| Formula | System | Theory | Remark | ECN of cation layer 1 from the higher-vacuum-level face | ECN of cation layer 2 from the higher-vacuum-level face | ECN of cation layer 3 from the higher-vacuum-level face | ECN of cation layer 4 from the higher-vacuum-level face | ECN of cation layer 5 from the higher-vacuum-level face | ECN of cation layer 6 from the higher-vacuum-level face |
|---|---|---|---|---|---|---|---|---|---|
| m-HfO2 (-101) slab in vacuum (P21/c, 8 cation layers) | each surface carrying 3 added H2O per 35 Å² | r2SCAN+rVV10 | not checked against measurements; sensitive to the arrangement of H | 6.8 | 6.7 | 6.8 | 6.7 | 6.7 | 6.7 |